Computed values

With rev-vdW-DF2, we obtain for Cl in place of one Si atom 5.4 Å below the Si-terminated C49-TiSi2(021) surface (axes a < c < b) (remark: the real surface would probably be partly covered by its own adatoms) a Cl height above the topmost atoms of the clean surface of -5.36 Å, an off-center displacement of Cl of 0.10 Å, a r(Cl–nearest Ti) of 2.51 Å, a r(Cl–nearest Si) of 2.69 Å, a partial charge on Cl from Bader analysis of -0.84 e and a maximum host-atom displacement of 0.54 Å. Calculations on an ordered monolayer of the thiol C12H26S (R-SH → RS* + ½ H2, R = dodecyl) on pristine (111) facet of Au (5.49 molecules per nm², 2 per cell) with optB88-vdW on rev-vdW-DF2 geometries (remark: not checked against measurements; without the metal adatoms that real thiolates bind; without the herringbone reconstruction) yield a reaction energy per molecule relative to the uncoated surface and gas-phase molecules (negative = favorable) of -1.74 eV. Calculations on single In atom on freestanding 1T-SnS2 monolayer with two S vacancies at nearest sites on opposite faces (where it lands, in a periodic sheet of 46 atoms) with r²SCAN+rVV10 yield a HOMO energy relative to the vacuum level on the atom's side of -5.37 eV and an energy of the lowest unoccupied state referenced to the atom-side vacuum level of -4.96 eV. With RPBE//PBE0-D3(BJ), we obtain for the gas-phase reaction SiCl3OC(CH3)(CHC(CH3)(O)) → CH3CCC(CH3)O + SiCl3OH (remark: the same calculation in ωB97M-V missed its lab check on main-group barriers) a ΔH‡(298 K), single step of 254.3 kJ/mol. With binary-encounter-Bethe (BEB) theory on Hartree-Fock orbitals with an ωB97M-V threshold, we obtain for gaseous TeMe(NHMe) (name: methyl(methylamido)tellurium) (remark: not checked against measurements) a total electron-impact ionization cross section at the peak of 13.3 Å² and an incident electron energy at maximum ionization cross section of 66 eV. With r²SCAN with spin–orbit coupling + a Boltzmann size-effect model, we obtain for FeB-type hafnium monosilicide (averaged over orientations, single crystal with fully diffuse surfaces) (remark: not checked against measurements; its bulk resistivity comes from a calculation that missed its lab check) a film resistivity ρ at t = 5 nm, T = 295 K of 61.6 μΩ cm, a film resistivity ρ at t = 10 nm, T = 295 K of 44.2 μΩ cm, a film resistivity ρ at t = 20 nm, T = 295 K of 34.5 μΩ cm and a film resistivity ρ at t = 50 nm, T = 295 K of 28.3 μΩ cm. With RPBE//rev-vdW-DF2, we obtain for AlHCl2 on the Al/Ni-terminated (110) surface of NiAl (remark: the same calculation in rev-vdW-DF2 missed its lab check) a surface binding energy of the adsorbate, E_b (negative if bound) of -1.17 eV and a formation energy referenced to solid Al and gas-phase HCl and H2 of -2.79 eV. Calculations on Ba_{Zn} in indium gallium zinc oxide (ZnInGaO4) (space group R3m) with DD-RSH-CAM yield a lowest thermodynamically stable charge state of 0.00 e.